We ran HSE06 ΔSCF on r²SCAN geometries on an O atom (of a hydroxyl; neighbours Zn at 1.98 Å (which has 4 O), In at 2.17 Å (5 O), In at 2.58 Å (5 O); H at 0.982 Å; 0.98 Å from the defect) at interstitial H (charge +1; as a hydroxyl; nearest metals Zn at 2.5 Å, In at 2.6 Å, In at 2.9 Å, In at 3.1 Å and Ga at 3.2 Å) in amorphous multicomponent oxide with In, Ga and Zn cations in a mole ratio of 4:2:3 (remark: a learned potential made the glass; without the cell's charged background, about 0.2 eV higher per unit of positive charge) and found that its XPS chemical shift ΔEb of the O 1s level relative to its mean in the defect-free film is 1.90 eV.